First-principles data

When Cr₂TiO₄ (space group C2/c, no. 15) is calculated with r²SCAN, the largest spin moment on one atom is 3.093 μB. When TaNbC₂ (space group P4/nmm, no. 129) is calculated with r²SCAN, the density of states within about 0.4 eV of the Fermi level is 0.324 states/eV per atom. When Zn8AgSe9 (space group P1) (close pair) is calculated with rMS-RPBEl (remark: doubtful: it includes the strain energy of another functional's geometry), the interaction energy of the pair (negative for attraction) is -0.228 eV. We ran GGA-PBEsol on Mg2VO4 (space group Fd-3m) and found that its density of states within about 0.4 eV of the Fermi level is 0.370 states/eV per atom, its spin polarisation near the Fermi level is 99.85 % and its largest spin moment on one atom is 0.807 μB.